Calculated properties

Within DFT-HSE06, BeCdNBr [P3m1, No. 156] (pressure: 5 GPa) is found to have a calculated band gap of 1.72 eV. CuGaAl [F-43m, No. 216] was studied in DFT-PBE, where its density of states within about 0.2 eV of the Fermi level equals 0.281 states/eV per atom, its mean Fermi velocity equals 11.67 10⁵ m/s, its shear modulus (Hill average) equals 40.37 GPa, its Young's modulus (Hill average) equals 104.7 GPa, its elastic constant C11 equals 123.9 GPa and its elastic constant C12 equals 67.11 GPa.